{"compound": "6 atomic planes of cubic (rock-salt) TiN(001) sandwiched between two fcc Cu(111) electrodes", "system": "listed from the bottom up, matched at 5:3:5 surface cells, strained by up to 2.3%, each crystal's close-packed rows turned from the last one's by 14° then 14°, the two leads aligned", "method": "LAK + Landauer transport", "remark": "the same calculation in r2SCAN missed its lab check on sharp joins of pure metals; an idealized interface", "specific resistance (resistance × area) [fΩ m²]": 2.36, "mean reflection coefficient for electrons [%]": 72.5, "Landauer G/A [×10¹⁵ S/m²]": 0.3070}
{"compound": "a-HfO2 on a-Al2O3", "system": "O atom (bonded to 3 Hf at 2.06 to 2.22 Å; 1.7 Å from the defect's centre; 2.6 Å into the amorphous HfO2 from the interface) at an O vacancy (charge +2; 4.1 Å into the amorphous HfO2 from the interface) in a stack", "method": "PBEsol ΔSCF on HSE06 geometries", "remark": "atoms' shifts narrowly missed their lab check; one small model of the interface", "ΔEB(O 1s) referenced to the average line position inside the a-HfO2 layer without the defect [eV]": 0.81, "initial-state part of ΔEB(O 1s) w.r.t. the mean EB of interior sites in amorphous HfO2 with the defect absent [eV]": 0.79, "total minus initial-state O 1s BE shift, both measured from the mean line inside the amorphous HfO2 with the defect absent [eV]": 0.02}
{"compound": "gaseous GaMeEt", "system": "name: ethyl(methyl)gallium", "method": "ωB97X-D3(BJ)", "zero-point vibrational energy [eV]": 2.711}
{"compound": "isolated system of one neutral scandium atom and one neutral ruthenium atom", "system": "lowest electronic state found, relative to the separate atoms", "method": "scalar-relativistic CCSD(T)", "remark": "not checked against measurements", "V(r = 1.3 Å) [eV]": 18.32, "V(r = 1.4 Å) [eV]": 8.397}
{"compound": "IrI(ads) on Ir(111)", "method": "optB88-vdW//rev-vdW-DF2", "remark": "the same calculation in rev-vdW-DF2 missed its lab check", "formation energy with Ir(s), HI(g) and H2(g) as reference states [eV]": -0.46}
{"compound": "an O vacancy holding one H in amorphous In-Zn oxide (In:Zn = 1:5)", "system": "Fermi level at the conduction band minimum, against ½O2 and ½H2", "method": "HSE06 (relaxed in HSE06)", "remark": "a learned potential made the glass; not checked against measurements; some of its traps are shallow in r2SCAN, and may ionise in a larger cell", "site-to-site standard deviation of the formation energy in charge state -1 [eV]": 0.56}
{"compound": "Pd5HgSe", "space_group": "P4/mmm", "system": "r2SCAN structure", "method": "HSE06 + Boltzmann transport with a constant relaxation time", "remark": "the same calculation in r2SCAN missed its lab check on Hall coefficients for a constant mean free path; a component's sign depends on the scattering that is assumed", "weak-field ordinary Hall coefficient at 295 K with the magnetic field along the a axis [×10⁻¹⁰ m³/C]": 7.51, "initial slope dρ_H/dB of the ordinary Hall resistivity at 295 K for B ∥ c (negative if electron-like) [×10⁻¹⁰ m³/C]": 1.06, "direction-averaged ordinary low-field Hall coefficient RH at 295 K (negative for electrons) [×10⁻¹⁰ m³/C]": 5.36}
{"compound": "gas-phase dissociation Hf(NEtMe)4 → Hf(NEtMe)3 + NEtMe", "method": "ωB97M-V//ωB97X-D3(BJ)", "remark": "not checked against measurements", "D_0 [eV]": 4.17}
{"compound": "polar orthorhombic (Pca21) Hf0.5Zr0.5O2 with Gd on 6.25% of the cation sites, Ge on 3.12% of the cation sites and compensating vacancies on 1.56% of the O sites", "system": "stress-free, one quasi-random Zr15Hf14Gd2GeO63 cell, uniform polarization reversal with oxygen crossing the cation planes, through Pbcm", "method": "HSE06 on r2SCAN+rVV10 geometries", "remark": "not checked against measurements", "ΔEsw (switching barrier) [meV per formula unit]": 168.3}
{"compound": "the aqueous cleavage of the Si-O bond of Si(OH)3-OAl(OH)2(H2O) (a cluster model of a silicate of Al) by water", "system": "3 further explicit waters, in pure water, associative path", "method": "ωB97M-V/C-PCM//B3LYP-D4", "remark": "this method missed its lab check; includes the metal's uptake of water; the metal may hold too few waters; forms with a further bridge, which can be much lower, were left out", "reactant-complex free energy at 25 °C, referenced to the free reactants [kJ/mol]": -20.3, "Gibbs energy of activation for TS1 measured from the separated reactants (Si-O formation and H transfer, 25 °C) [kJ/mol]": 50.4, "Gibbs free energy of the first intermediate (adduct) relative to the separated reactants at 25 °C [kJ/mol]": 47.8, "Gibbs free energy of TS2 (2 H transfers) relative to the separated reactants at 25 °C [kJ/mol]": 64.1, "Gibbs free energy of the second intermediate (adduct) relative to the separated reactants at 25 °C [kJ/mol]": 40.3, "Gibbs free energy of TS3 (Si-O bond cleavage) relative to the separated reactants at 25 °C [kJ/mol]": 40.1}
{"compound": "bixbyite indium sesquioxide", "system": "substitutional Si impurity at the In site (Si_In), S6-symmetric In site, charge +1, no free-carrier scattering, 1e20 defects/cm³", "method": "r2SCAN + T-matrix and Boltzmann transport", "remark": "this method missed its lab check on dopants that give free carriers; the defect's scattering is probably a little low", "mean defect-induced phonon scattering rate at 0.5 THz [ns⁻¹]": 0.016, "mean defect-induced phonon scattering rate at 1 THz [ns⁻¹]": 0.26, "mean defect-induced phonon scattering rate at 1.5 THz [ns⁻¹]": 1.4, "mean defect-induced phonon scattering rate at 2 THz [ns⁻¹]": 4.9, "mean defect-induced phonon scattering rate at 3 THz [ns⁻¹]": 34, "mean defect-induced phonon scattering rate at 4 THz [ns⁻¹]": 55}
{"compound": "In-Ga-O in the amorphous phase (In:Ga at. ratio 1:5)", "system": "O atom (bonded to 2 In and 2 Ga; 2.47 Å from the defect) at interstitial H (charge -1; as H on metal; nearest metals Ga at 1.6 Å, Ga at 2.0 Å, Ga at 2.4 Å, In at 3.1 Å and Ga at 3.2 Å)", "method": "DFT (r2SCAN)", "remark": "not checked against measurements; a learned potential made the glass; usually not the lowest form at this charge; without the cell's charged background, about 0.2 eV higher per unit of positive charge; with the core hole its sign may differ", "O 1s XPS binding energy shift (initial-state approximation) referenced to the mean of all O sites in the defect-free film [eV]": -0.12, "O 1s BE shift (initial state only, same atom, defective minus pristine) [eV]": -0.10}
{"compound": "Ru(cyclo[CCHCHCHCHCH]) adsorbed on Ru/Si-terminated CsCl-type RuSi(110)", "method": "rev-vdW-DF2", "Bader net charge Q_ads [e]": -0.35, "adsorption-induced work function change at a coverage of one adsorbate per 0.97 nm² [eV]": -1.03, "highest harmonic vibrational frequency of the adsorbate [cm⁻¹]": 3107}
{"compound": "gas-phase ligand exchange Rh(C2H4)2(acac) + Al(CH3)3 → Rh(C2H4)2(CH3) + Al(acac)(CH3)2", "system": "acac: acetylacetonate", "method": "PW6B95-D3(BJ)//ωB97X-D3(BJ)", "remark": "not checked against measurements; one step's saddle wasn't found in DFT; a far lower saddle may exist", "singlet TS enthalpy at 298 K with respect to the isolated reactants (step 2 of 2) [kJ/mol]": -81.1}
{"compound": "non-crystalline HfF4", "system": "reaction Hf(HCOO)2* + F* + HCOOH(g) → Hf(HCOO)3* + HF(g) at a top Hf atom (originally bonded to 6 F), 1.39 nm² cell", "method": "r2SCAN+rVV10", "remark": "not checked against measurements; one site of one small amorphous model", "energy change on ligand uptake [eV]": -0.16}
{"compound": "wurtzite GaN with Sc on 41.7% of the cation sites", "system": "(0001) film at +3% biaxial strain, one quasi-random Ga28Sc20N48 cell, single domain", "method": "DFT (LDA)", "remark": "the same calculation in r2SCAN+rVV10 missed its lab check", "substrate-clamped piezoelectric constant d33,f in the out-of-plane direction [pm/V]": 27.19}